Task: estimate the r2SCAN+U result for AlCrNi₄O₂₅Ti₉ (No. 4) (remark: the magnetic order is undecided).
Answer: net magnetic moment μ 0.00 Bohr magnetons per atom

Q: What does DFT-r2SCAN give for HSi₃Y₅ (No. 193)?
A: The net magnetic moment μ is 0.00 Bohr magnetons per atom.

Task: estimate the DFT-r2SCAN result for MgN₄Re₂ (No. 58).
Answer: net magnetic moment μ 0.00 Bohr magnetons per atom

Q: What does DFT-r2SCAN give for Ga₂PdPr (No. 63) (remark: 4f moments left out)?
A: The net magnetic moment μ is 0.00 Bohr magnetons per atom.

Task: estimate the r2SCANh result for AuCs₂ (No. 136).
Answer: net magnetic moment μ 0.30 Bohr magnetons per atom

Task: estimate the r2SCAN+rVV10 result for Be₂MgTe₅Zn₂ (No. 5).
Answer: net magnetic moment μ 0.00 Bohr magnetons per atom

Q: What does DFT-r2SCAN give for CaBe8N6 (I4/mmm)?
A: The net magnetic moment μ is 0.00 Bohr magnetons per atom.

Task: estimate the r2SCAN+rVV10 result for Th2CdZnAs2N2 (R-3m).
Answer: net magnetic moment μ 0.00 Bohr magnetons per atom

Task: estimate the r2SCAN+rVV10 result for S₂Sr₃Te (No. 71).
Answer: net magnetic moment μ 0.00 Bohr magnetons per atom

Task: estimate the DFT-r2SCAN result for Al17O24(AsO4) (R3).
Answer: net magnetic moment μ 0.00 Bohr magnetons per atom

Q: What does r2SCAN+rVV10 give for AlGa₅O₉ (No. 147)?
A: The net magnetic moment μ is 0.00 Bohr magnetons per atom.

Q: What does DFT-r2SCAN give for Ir₁₆LiO₄₈Y₇ (No. 8)?
A: The net magnetic moment μ is 0.00 Bohr magnetons per atom.

Task: estimate the r2SCAN+rVV10 result for CsCuS₃Si (No. 14).
Answer: net magnetic moment μ 0.00 Bohr magnetons per atom

Q: What does HSEsol give for zinc-blende MgSe?
A: The net magnetic moment μ is 0.00 Bohr magnetons per atom.

Q: What does r2SCANh give for Bi₂Na₃O₆ (No. 13)?
A: The net magnetic moment μ is 0.00 Bohr magnetons per atom.

Q: What does HSEsol give for Ca2CdIn(OH)S4 (P-3m1)?
A: The net magnetic moment μ is 0.00 Bohr magnetons per atom.

Task: estimate the DFT-HSE06 result for SnO2 (P21/c).
Answer: net magnetic moment μ 0.00 Bohr magnetons per atom

Task: estimate the DFT-r2SCAN result for Ir₃NiRh₂W₂ (No. 38).
Answer: net magnetic moment μ 0.00 Bohr magnetons per atom

Q: What does DFT-r2SCAN give for N₃O₂PSrY₂ (No. 42)?
A: The net magnetic moment μ is 0.00 Bohr magnetons per atom.

Q: What does r2SCAN+rVV10 give for příbramite (CuSbSe₂)?
A: The net magnetic moment μ is 0.00 Bohr magnetons per atom.

Q: What does DFT-r2SCAN give for As₂CdLa₂P₂ (No. 21)?
A: The net magnetic moment μ is 0.00 Bohr magnetons per atom.

Q: What does DFT-r2SCAN give for Fe12CN2 (P312)?
A: The net magnetic moment μ is 2.12 Bohr magnetons per atom.

Task: estimate the r2SCAN+rVV10 result for Cs₂PtTe₂ (No. 12).
Answer: net magnetic moment μ 0.00 Bohr magnetons per atom

Task: estimate the DFT-r2SCAN result for CsPdSe (C2/m).
Answer: net magnetic moment μ 0.00 Bohr magnetons per atom

Task: estimate the DFT-r2SCAN result for Al₂Hf₃Pd (No. 227) (remark: the magnetic order is undecided).
Answer: net magnetic moment μ 0.17 Bohr magnetons per atom

Q: What does rev-vdW-DF2 give for MoTeSe (R3m)?
A: The net magnetic moment μ is 0.00 Bohr magnetons per atom.

Q: What does DFT-r2SCAN give for Cs₃I₉Y₂ (No. 164)?
A: The net magnetic moment μ is 0.00 Bohr magnetons per atom.

Q: What does r2SCAN+rVV10 give for CsTbHgSe3 (Cmcm) (remark: 4f moments left out)?
A: The net magnetic moment μ is 0.00 Bohr magnetons per atom.

Q: What does r2SCAN+U give for IrMo₆O₁₆Sc (No. 71) (remark: the magnetic order is undecided)?
A: The net magnetic moment μ is 0.42 Bohr magnetons per atom.

Task: estimate the DFT-r2SCAN result for CaMgO₂ (No. 62).
Answer: net magnetic moment μ 0.00 Bohr magnetons per atom

Task: estimate the DFT-PBEsol result for TlTaO3 (Fd-3m).
Answer: net magnetic moment μ 0.00 Bohr magnetons per atom

Task: estimate the DFT-r2SCAN result for Mg₂N₉Zr₆ (No. 63).
Answer: net magnetic moment μ 0.00 Bohr magnetons per atom